According to HSE06, a neutral Cu interstitial in SrSiV2O8 (space group P-3) (36-atom cell, from the pure elements) (remark: doubtful: it includes the strain energy of another functional's geometry) has a formation energy of 2.59 eV.

At the r²SCAN level, V_In^{×} in tetragonal InCu2Au (space group I-4m2, no. 119) (36-atom cell, μ_i = μ_i(pure element)) shows a formation energy of 1.13 eV.

According to r²SCAN, V_Y^{×} in tetragonal ZrYN2 (space group P4/mmm, no. 123) (32-atom cell, μ_i = μ_i(pure element)) has a formation energy of 4.51 eV.

At the PET-OMat-S (machine-learned potential) level, V_Au^{×} in rhombohedral CuAuRh2Mg4 (space group R-3m, no. 166) (32-atom cell, μ_i = μ_i(pure element)) shows a formation energy of 1.46 eV.

At the PET-OMat-S (machine-learned potential) level, a neutral Si vacancy (site 4 of 7) in Sn5Si7 (space group Pmm2) (24-atom cell, Sn-rich) shows a formation energy of 2.23 eV.

At the r²SCAN+D3(BJ) level, V_Se^{×} (site 2 of 4) in triclinic Se2S (space group P1, no. 1) (36-atom supercell, S-rich conditions) shows a formation energy of 0.57 eV.

According to PBEsol, V_Ir^{×} (site 3 of 3) in orthorhombic PtIr5Hf2 (space group Pbam, no. 55) (32-atom cell, μ_i = μ_i(pure element)) has a formation energy of 3.03 eV.

According to r²SCAN+D3(BJ), a neutral Si vacancy in SiP (space group P-3m1) (36-atom cell, P-rich) has a formation energy of 2.39 eV.

At the mBEEF level, V_C^{×} (next to 4 Hf and 2 Zr) in cubic ordered Hf0.75Zr0.25C (space group Pm-3m, no. 221) (32-atom cell, μ_i = μ_i(pure element)) (remark: doubtful: it includes the strain energy of another functional's geometry) shows a formation energy of 1.34 eV.

According to r²SCAN, a neutral Nb vacancy in NbNi2Al3 (space group P4/mmm) (24-atom cell, from the pure elements) has a formation energy of 2.04 eV.

At the PET-OMAD-S (machine-learned potential) level, V_In^{×} (next to 12 Ag) in monoclinic SnIn3Ag10Sb2 (space group Pm, no. 6) (32-atom cell, μ_i = μ_i(pure element)) (remark: doubtful: a label or description may not fit the structure that was computed) shows a formation energy of 0.59 eV.

At the r²SCAN+SOC level, W_Ta^{×} (site 2 of 2) in monoclinic ordered TaW1.5Mo0.5N3 (space group Cm, no. 8) (36-atom cell, μ_i = μ_i(pure element)) (remark: doubtful: it includes the strain energy of another functional's geometry) shows a formation energy of 2.21 eV.

According to HSE06, a neutral Sc vacancy in Sc3Ru2In3 (space group P31m) (24-atom cell, from the pure elements) (remark: doubtful: it includes the strain energy of another functional's geometry) has a formation energy of 3.54 eV.

According to SevenNet-0 (machine-learned potential), O_i^{×} in tetragonal CuAg7 (space group I4/mmm, no. 139) (32-atom supercell, Ag-rich conditions) has a formation energy of 0.00 eV.

According to PBEsol, V_K^{×} in tetragonal ZnLiKTe2 (space group I-4m2, no. 119) (25-atom cell, μ_i = μ_i(pure element)) has a formation energy of 2.73 eV.

At the PET-OMat-S (machine-learned potential) level, V_Ir^{×} (5-fold site) in orthorhombic ZnIr3La2Ge4 (space group C222, no. 21) (30-atom cell, μ_i = μ_i(pure element)) shows a formation energy of 1.20 eV.